Computed values

- AlMo3 (Pm-3n, #223), Ca incorporated on the Mo sublattice, rich limits set by the pure elements or spontaneous vacancies, ignoring other compounds: DFT-r2SCAN (remark: not checked against measurements) dissolution energy of Ca from bulk Ca (Mo-rich) 3.46 eV, dissolution energy of Ca from bulk Ca (Al-rich) 3.12 eV
- interstitial O near SiO2 on Si-strained Si0.75Ge0.25(110), 0.3 Å into the Si0.75Ge0.25 from interface 1, bonded to 2 Si at charge 0, bonded to 2 Si at charge -2: DFT-HSE06 (remark: one site in one model) net spin magnetic moment in charge state 0 0.00 Bohr magnetons, shortest bond length of the O atom, to Si, charge state 0 1.616 Å, IAO-based partial atomic charge on O at total charge 0 -0.90 e
- ordered Hf0.5Zr0.5O2 (Pc, #7), pair made of Sc incorporated on the Hf sublattice and W incorporated on the Hf sublattice, polar orthorhombic phase, Hf and Zr in alternate (001) planes, charge 0, spin 1/2, about C1 symmetry, nucleus: Zr with 7 O at 2.03 to 2.25 Å, 3.47 Å from the atom with the most spin: r2SCAN on HSE06 geometries (remark: hardly checked against measurements for such a metal; the isotropic part is numerically unsure by about 3 MHz; the isotropic part lacks core polarization; in a test radical the isotropic part was over 25% off the all-electron value) ⁹¹Zr isotropic hyperfine coupling constant -10.8 MHz
- a 3-atom Nb cluster on Pt(111), lowest flat-lying form: r2SCAN+rVV10 (remark: the program warned about an electronic state) smallest Nb-Nb separation within the cluster 2.79 Å, min. distance to a surface platinum atom 2.51 Å, q_B(cluster) 2.79 e, net spin magnetisation of the cluster by Hirshfeld partitioning 2.4 Bohr magnetons, adhesion energy relative to the free cluster frozen in its supported geometry (positive = bound) 14.34 eV
- gaseous SnMe2, name: dimethyltin: binary-encounter-Bethe (BEB) theory on G0W0 levels//ωB97X-D3(BJ) (remark: not checked against measurements) total electron ionization cross section at 10 eV 0.628 Å², total electron ionization cross section at 12 eV 1.53 Å², total electron ionization cross section at 15 eV 2.99 Å², total electron ionization cross section at 20 eV 5.86 Å², total electron ionization cross section at 30 eV 9.33 Å², total electron ionization cross section at 50 eV 11.5 Å²
- La-doped monoclinic HfO2 (P21/c) with La on 6.25% of cation sites and charge-compensating vacancies on 1.56% of O sites, clamped to the polar phase's (111) plane at +3% biaxial strain, in its own lowest orientation, one quasi-random Hf30La2O63 cell: DFT-PBEsol (remark: not checked against measurements) ε_r^S (static, mean) 20.4, clamped static out-of-plane κ for a long axis about 55° and a 2-fold axis about 55° to the film normal, the normal lying in the obtuse angle 20.2, orientationally averaged ε_∞ 5.06, minimum principal value of the static relative permittivity tensor at fixed strain 16.9, intermediate principal static dielectric constant at constant strain 20.9, maximum principal static dielectric constant, strain-clamped 23.3
- HfAl3 (I4/mmm, #139), 0.2 at.% excess Al, D022 structure: RPBE + transition-state theory with r2SCAN vibrations (remark: the same calculation in r2SCAN missed its lab check on diffusion in compounds; a lower path may exist) E_a of Hf net-transport diffusivity (not tracer) at 300 °C, ⊥ c 2.95 eV, base-10 logarithm of the in-plane (basal) diffusion coefficient of Hf for net transport rather than tracer motion, in cm²/s, at 100 °C -42.6, base-10 logarithm of the in-plane (basal) diffusion coefficient of Hf for net transport rather than tracer motion, in cm²/s, at 300 °C -28.9, base-10 logarithm of the in-plane (basal) diffusion coefficient of Hf for net transport rather than tracer motion, in cm²/s, at 400 °C -25.0
- hexagonal La2O3 (P-3m1, #164), pair made of N incorporated on the O sublattice and Zr incorporated on the La sublattice, in its lowest form at each charge: DFT-r2SCAN (remark: the supercell may bias an open shell's anisotropy; not checked against measurements) rate of change of the formation energy with equibiaxial tensile strain in (001), charge +3, Fermi level at the top of the valence band 61 meV/%, strain derivative of the defect formation energy for uniaxial stress along [100] (tensile strain positive), charge state +3, E_F at the VBM, minimum over defect orientations -15 meV/%, upper limit over orientations of the formation energy vs. tensile strain slope, uniaxial stress along [100], charge +3, Fermi energy at the valence band edge 36 meV/%
- outward diffusion of F at the Si/Ti-terminated Ti5Si3(0001) surface, the most weakly bound atom of an adsorbed layer of 4.2 F atoms/nm² (2 per cell), with the others left on the surface, from its most stable site up to 2.15 Å deep to that on the surface: BEEF-vdW + harmonic transition-state theory on rescaled rev-vdW-DF2 geometries and vibrations (remark: not checked against measurements; run without spin, though it may be magnetic; the saddle leads to a state with another adatom moved) log₁₀ rate constant (s⁻¹) at 200 °C 4.2, log₁₀ rate constant (s⁻¹) at 300 °C 5.6, log₁₀ rate constant (s⁻¹) at 400 °C 6.7
- amorphous multicomponent oxide with In, Ga and Zn cations in a mole ratio of 1:3:2, O atom (of those within 4 Å) whose 1s level changes most at an O vacancy holding one H (charge +1): HSE06 ΔSCF on r2SCAN geometries (remark: not checked against measurements; a learned potential made the glass; without the cell's charged background, about 0.2 eV higher per unit of positive charge; some sites include a lasting rearrangement of the glass) O 1s BE shift vs. the defect-free film's O mean (average of 24 sites) 0.34 eV, O 1s core-level binding energy shift relative to the O average in the defect-free film (minimum over 24 sites) -0.90 eV, shift in O 1s core-electron binding energy (ΔCEBE) from the O average of the film without defects, maximum of 24 sites 1.19 eV, mean core-level binding-energy shift ΔE_B of O 1s (6 sites bonded to 2 Ga and 1 Zn, zero at the O average of the defect-free film) 0.13 eV, mean core-level binding-energy shift ΔE_B of O 1s (3 sites bonded to 1 In and 2 Ga, zero at the O average of the defect-free film) 0.49 eV
- alpha-Al2O3, pair made of Ca incorporated on the Al sublattice and a Cu interstitial defect, charge -1, spin 1/2, about C3 symmetry, nucleus: O with 4 Al at 1.80 to 2.00 Å, 4.42 Å from the atom with the most spin, mean of 3 alike: DFT-HSE06 (remark: this charge is never the stable one) ¹⁷O HFC principal value A_ii (lowest in magnitude) -9.91 MHz, ¹⁷O A-tensor eigenvalue of intermediate magnitude -9.98 MHz, oxygen-17 hyperfine interaction tensor eigenvalue farthest from zero -11.7 MHz, core-polarisation term of the isotropic ¹⁷O HFCC 0.19 MHz
- a-SiOCN containing 11 at.% H (Si40O40N18C10H14 cell), reaction Si-N + CH3OH → Si-OCH3 + H-N of one molecule with one Si-N bond, at one 1.75 Å bond picked for a low product, with the attacked Si bonded to 2 O and 2 N, and the leaving N to 3 Si at angles of 125° and 126° to the bond: PBE0-D3(BJ) on r2SCAN+rVV10 geometries (remark: barely checked against measurements; the glass is a bond-switching model; probably about 0.2 eV too low, to judge by coupled cluster on molecules) transition-state energy relative to the gas-phase molecule and pristine glass 0.86 eV, activation energy relative to the molecule's lowest-energy state next to the bond 1.63 eV
- amorphous In-Ga mixed oxide with a molar In-to-Ga ratio of 1:1, In atom (with a share of the trapped electrons; neighbours O at 2.18, 2.20, 2.27 and 2.33 Å; nearest metal Ga at 2.60 Å; 2.45 Å from the defect) at interstitial H (charge -1; as a hydroxyl; nearest metals In at 2.4 Å, Ga at 2.6 Å, In at 2.8 Å, Ga at 3.1 Å and Ga at 3.3 Å): r2SCAN ΔSCF (remark: not checked against measurements; a learned potential made the glass; metals trap two of the electrons, and in HSE06 such forms are almost never as stable as charge +1; without the cell's charged background, about 0.2 eV higher per unit of positive charge) indium 3d core-level binding energy minus its mean value in the film without defects -0.18 eV
- otherwise H-covered Si(110), loss peak (mostly the Si-H stretch of SiH bonded to Ge and two Si) in the infrared difference spectrum (after less before, reacting groups only, field normal to the surface, 20 cm-1 line width) of the step SiH3CH3(g) → SiH2CH3* + H* (at two bonded surface atoms (bare Ge and bare Ge)), 1.3 nm² cell: r2SCAN+rVV10 (remark: the product may have lower forms) harmonic frequency 2128 cm⁻¹
- tetragonal (P42/nmc) ZrO2 with Pr on 18.8% of the cation sites and compensating vacancies on 4.69% of the O sites, stress-free, one quasi-random Zr26Pr6O61 cell: r2SCAN+rVV10 (remark: the tetragonal cell is distorted, and is tetragonal only on average; nearer to cubic than to tetragonal) mean Pr charge state from Bader partitioning, positive for electron loss 2.23 e, mean Zr charge state from Bader partitioning, positive for electron loss 2.68 e, mean O charge state from Bader partitioning, positive for electron loss -1.36 e
- ScAl2 (Fd-3m, #227), free-standing 0.95 nm diameter [110] nanowire, 21 atoms per repeat, as Al14Sc7: PBEsol on rescaled r2SCAN geometries (remark: this method missed its lab check on elements' work functions; the density wasn't fully converged) work function 3.89 eV
- Ir(cyclo[C(CH2CH2)CHCHCHCH])(chd) adsorbed on Ir(100), chd: 1,3-cyclohexadiene: rev-vdW-DF2 (remark: an adsorbate's ring lies on the surface, and has nearly left its metal; some starts fell apart, so it may be short-lived) shortest Ir-Ir bond length at the adsorbate/surface interface 2.48 Å, shortest C–Ir bond length between adsorbate and surface 2.13 Å, max. Ir-C bond length (adsorbate) 2.12 Å, longest C–C bond in the adsorbed species 1.54 Å
- AlTa2C (P63/mmc, #194), Na incorporated on the Al sublattice: DFT-r2SCAN (remark: not checked against measurements) Na impurity formation energy, referenced to bulk Na and bulk Al 2.80 eV
- WS2, recoiling S atom, 2H polytype, bonded to 3 W, 168-atom cell at 0 K, at r2SCAN+rVV10's lattice, kicked about 3° off [11-20], 47° from pointing at a bonded neighbour, on a line that passes 0.2 Å from the S atom 3.2 Å ahead: r2SCAN molecular dynamics (remark: not checked against measurements) minimum recoil energy to leave any persistent lattice defect 23.7 eV, minimum recoil energy to create a vacancy–interstitial pair of either the recoiling atom or another atom 23.7 eV
- amorphous multicomponent oxide with In, Ga and Zn cations in a mole ratio of 1:2:1, O atom (bonded to 2 In and 1 Ga at 1.83 to 2.12 Å), defect-free, quenched sample 7: r2SCAN with semicore states (remark: such values missed their lab check; a learned potential made the glass) ¹⁷O quadrupole coupling constant (C_Q) 5.03 MHz
- wurtzite GaN (P63mc, #186), pair made of Fe incorporated on the Ga sublattice and O incorporated on the N sublattice, charge 0, spin 2, about Cs symmetry: DD-PBE0 on HSE06 geometries total spin population on the Fe atoms 3.61 electrons, total spin population on the Ga atoms 0.07 electrons, total spin population on the N atoms 0.27 electrons, total spin population on the O atoms 0.04 electrons
- an O vacancy with added S near the interface of HfO2/SiO2 on Si0.75Ge0.25(001) strained to Si, 0.1 Å into the amorphous SiO2 from interface 1, the upper (001) face of Si0.75Ge0.25 against SiO2: DFT-r2SCAN (remark: one site in one model; one charge is only metastable; the defect moves or rebonds away from this site; includes a wider rearrangement of the stack; the same calculation in HSE06 missed its lab check) energy of the +2/0 transition level relative to the valence-band edge of Si0.75Ge0.25 -1.86 eV
- fluorinated bixbyite In2O3(111) with 3.4 F/nm², ligand transfer F* + Zn(CH3)2 → CH3* + ZnF(CH3), which hands CH3 to a top In atom (originally bonded to 3 O and 3 F), 1.78 nm² cell: r2SCAN+rVV10 C-In separation at the saddle point (bond formed in the reaction) 2.30 Å, Zn-F separation at the saddle point (bond formed in the reaction) 2.00 Å, interatomic Zn-C distance in the activated complex (bond cleaved by the reaction) 2.15 Å, interatomic F-In distance in the activated complex (bond cleaved by the reaction) 2.71 Å, lower limit of the imaginary vibrational frequency at the transition state 43 cm⁻¹
- the reaction HCl* → Cl* + H* on Ni-terminated δ-Ni2Si(100) (axes b < a < c) precovered with 2.9 PF3 per nm², 1.05 nm² cell: harmonic transition-state theory on optB88-vdW//rev-vdW-DF2 (remark: the same calculation in rev-vdW-DF2 missed its lab check on clean surfaces' barriers; any barrier to entering the layer is left out) log10 γ (reaction probability per gas-phase collision with the surface, no blocking by the layer, 300 °C) 0.0